| crystal | symmetry | functional | magnetization M [μ_B/atom] |
|---|---|---|---|
| Ac₂BeO₄ | C2/m | HSE06 | 0.00 |
| Li₃CoO₄ | P2/c | r2SCAN+U+rVV10 | 0.00 |